DFT-PBEsol gives NbZrPbBaO₆ (F4̄3m, #216) a density of states within about 0.2 eV of the Fermi level of 0.315 states/eV per atom.
DFT (LDA) predicts that hexagonal WN (P6̄m2, #187) (-0.75% equibiaxial strain in (0001)) has a density of states within about 0.2 eV of the Fermi level of 0.483 states/eV per atom, a mean Fermi velocity of 7.435 10⁵ m/s, an energy relative to the unstrained cell of 2.285 meV/atom and a mean in-plane stress, positive in tension of -5.037 GPa.
DFT-PBEsol gives Zn₂Mg (C2/c, #15) a density of states within about 0.2 eV of the Fermi level of 0.256 states/eV per atom.
LAK gives face-centered cubic Rh (pressurized to 9 GPa) a density of states within about 0.2 eV of the Fermi level of 1.284 states/eV per atom and a mean Fermi velocity of 6.201 10⁵ m/s.
DFT-r2SCAN predicts that Li₂RhMn (Fm3̄m, #225) (pressurized to 3 GPa) has a density of states within about 0.2 eV of the Fermi level of 0.215 states/eV per atom, a mean Fermi velocity of 7.829 10⁵ m/s, a spin polarisation near the Fermi level of -1.19 % and a largest spin moment on one atom of 4.150 μB.
DFT-PBE predicts that NbHfC₂ (P4/mmm, #123) (+3% equibiaxial strain in (001)) has a density of states within about 0.2 eV of the Fermi level of 0.301 states/eV per atom, a mean Fermi velocity of 7.076 10⁵ m/s, an energy relative to the unstrained cell of 39.43 meV/atom and a mean in-plane stress, positive in tension of 16.46 GPa.
DFT-PBEsol predicts that ZnMn₃ (I4/mmm, #139) has a density of states within about 0.2 eV of the Fermi level of 0.916 states/eV per atom, a mean Fermi velocity of 2.973 10⁵ m/s, a spin polarisation near the Fermi level of -33.19 % and a largest spin moment on one atom of 2.261 μB.
DFT-r2SCAN predicts that shandite-type Sn₂Ni₃S₂ ((112̄0) in-plane biaxial strain of +3%, no out-of-plane cell relaxation) has a density of states within about 0.2 eV of the Fermi level of 0.481 states/eV per atom.
DFT-PBE predicts that TiCu (P4/nmm) (-4.5% biaxial strain in the (001) plane, other dimensions held) has a density of states within about 0.2 eV of the Fermi level of 0.565 states/eV per atom, a mean Fermi velocity of 4.167 10⁵ m/s, an energy relative to the unstrained cell of 62.23 meV/atom and a mean in-plane stress, positive in tension of -16.00 GPa.
DFT-PBE predicts that In₅Cu₂ (I4/mmm, #139) (pressurized to 2 GPa) has a density of states within about 0.2 eV of the Fermi level of 0.413 states/eV per atom.
DFT (LDA) predicts that Al4C2Ge (R3m) has a density of states within about 0.2 eV of the Fermi level of 0.261 states/eV per atom.
SCAN predicts that Nb2Zr2TiN5 (R-3m) (on the lattice of Hf2Zr2TiN5) (remark: doubtful: the k-mesh, or the interpolation on it, may be too coarse) has a density of states within about 0.2 eV of the Fermi level of 0.370 states/eV per atom.
DFT-PBE predicts that Ni₃Pd (Cmmm, #65) has a density of states within about 0.2 eV of the Fermi level of 1.575 states/eV per atom, a mean Fermi velocity of 2.483 10⁵ m/s, a spin polarisation near the Fermi level of -78.73 % and a largest spin moment on one atom of 0.779 μB.
TPSS gives In₄N₃As (Pmm2, #25) a density of states within about 0.2 eV of the Fermi level of 0.110 states/eV per atom.
DFT-PBE gives rock-salt ZrN (+2% equibiaxial strain in (001)) a density of states within about 0.2 eV of the Fermi level of 0.351 states/eV per atom, a mean Fermi velocity of 9.622 10⁵ m/s, an energy relative to the unstrained cell of 16.55 meV/atom and a mean in-plane stress, positive in tension of 10.49 GPa.
DFT-PBEsol gives CrNbTiN₃ (P3m1, #156) (same cell size and shape as TiNbMoN₃) a density of states within about 0.2 eV of the Fermi level of 0.404 states/eV per atom, a spin polarisation near the Fermi level of -6.23 % and a largest spin moment on one atom of 2.417 μB.
PBE+D3(BJ) gives GaTe (P6₃/mmc, #194) (same cell size and shape as GaSe) a density of states within about 0.2 eV of the Fermi level of 0.056 states/eV per atom, a shear modulus (Hill average) of 32.61 GPa, a Young's modulus (Hill average) of 84.74 GPa, an elastic constant C11 of 122.2 GPa, an elastic constant C12 of 51.82 GPa and an elastic constant C13 of 40.03 GPa.
DFT (LDA) gives AlZr₂C MAX phase (-3% equibiaxial strain in (0001)) a density of states within about 0.2 eV of the Fermi level of 0.409 states/eV per atom.
DFT-PBE predicts that In₃Au₃N₂Sb₂ (P4mm, #99) has a density of states within about 0.2 eV of the Fermi level of 0.460 states/eV per atom.
MS2 gives AlCu₂Ni (P2/m, #10) a density of states within about 0.2 eV of the Fermi level of 0.449 states/eV per atom and a mean Fermi velocity of 5.313 10⁵ m/s.
DFT-r2SCAN gives ε-FeSi-type NiSi a density of states within about 0.2 eV of the Fermi level of 0.323 states/eV per atom.
DFT-PBE predicts that Mn₃Ge (P6₃/mmc, #194) (+1.2% equibiaxial strain in (101̄0)) has a density of states within about 0.2 eV of the Fermi level of 0.857 states/eV per atom, a spin polarisation near the Fermi level of 3.83 %, a largest spin moment on one atom of 1.716 μB, an energy relative to the unstrained cell of 3.389 meV/atom and a mean in-plane stress, positive in tension of 1.527 GPa. In the lab, unstrained Mn3Ge (hexagonal, P63/mmc) shows an ordered moment of 2 μB (for Mn, neutron diffraction).
DFT-PBE gives Ti₃ZrSi₄ (Pm, #6) (+2.4% equibiaxial strain in (100)) a density of states within about 0.2 eV of the Fermi level of 0.322 states/eV per atom, an energy relative to the unstrained cell of 16.06 meV/atom and a mean in-plane stress, positive in tension of 6.532 GPa.
DFT-PBEsol predicts that HfNb4C5 (R-3m) (+2.4% biaxial strain in the (0001) plane) (remark: doubtful) has a density of states within about 0.2 eV of the Fermi level of 0.242 states/eV per atom.